Calculated properties

r²SCAN+U run on TlBa2LaCu2O7 (Pmm2) finished: mean Bader atomic volume of thallium = 19.9 Å³, mean Bader atomic volume of barium = 22.3 Å³, mean Bader atomic volume of lanthanum = 17.0 Å³, mean Bader atomic volume of copper = 10.3 Å³, mean Bader atomic volume of oxygen = 13.3 Å³
r2SCAN meta-GGA run on gadolinium aluminum garnet (Gd3Al5O12) finished: mean Bader atomic volume of gadolinium = 13.6 Å³, mean Bader atomic volume of aluminum = 3.4 Å³, mean Bader atomic volume of oxygen = 13.7 Å³
r²SCAN+rVV10 run on C5H7N3O3 (P21/c) finished: mean Bader atomic volume of carbon = 9.7 Å³, mean Bader atomic volume of hydrogen = 4.3 Å³, mean Bader atomic volume of oxygen = 16.1 Å³, mean Bader atomic volume of nitrogen = 11.8 Å³
r2SCAN meta-GGA run on Mn3Ni2RhP3 (Amm2) finished: mean Bader atomic volume of manganese = 10.1 Å³, mean Bader atomic volume of nickel = 10.8 Å³, mean Bader atomic volume of rhodium = 15.1 Å³, mean Bader atomic volume of phosphorus = 15.0 Å³
r2SCAN meta-GGA run on ScNi4Rh (F-43m) finished: mean Bader atomic volume of scandium = 9.7 Å³, mean Bader atomic volume of nickel = 11.9 Å³, mean Bader atomic volume of rhodium = 17.6 Å³
r²SCAN+rVV10 run on Li2PaSe3 (Immm) finished: mean Bader atomic volume of lithium = 4.0 Å³, mean Bader atomic volume of protactinium = 21.0 Å³, mean Bader atomic volume of selenium = 36.1 Å³
r2SCAN meta-GGA run on MnPd2 (Pnma) finished: mean Bader atomic volume of manganese = 11.0 Å³, mean Bader atomic volume of palladium = 16.8 Å³
r²SCAN+rVV10 run on BaSn4Te5 (Immm) finished: mean Bader atomic volume of barium = 27.8 Å³, mean Bader atomic volume of tin = 26.9 Å³, mean Bader atomic volume of tellurium = 41.4 Å³